Calculated properties

rSCAN predicts that N3 Nb1 V1 Zr1 (Imm2, no. 44) (ε_biax = -2.4% in the (001) plane) has a magnetic moment per atom of 0.2 μB per atom.
HSE predicts that Ni1 Sn2 U2 Zn1 (P-6m2, no. 187) (ε_biax = +3% in the (0001) plane) has a DOS within ~0.2 eV of EF of 0.609 states/eV per atom and a near-EF spin polarization of 22.09 %.